DFT results

SevenNet-0 (machine-learned potential) gives SnSi3O8 in Cmmm (+1.12% shear strain between [010] and [001]) an elastic strain energy of 0.374 meV atom⁻¹ and a shear stress component of 1.178 GPa. GGA-PBE gives Si in C2/m (+1.6% biaxial strain in the (001) plane) an elastic strain energy of 5.177 meV atom⁻¹ and an average of the two in-plane principal stresses (tension taken as positive) of 2.398 GPa.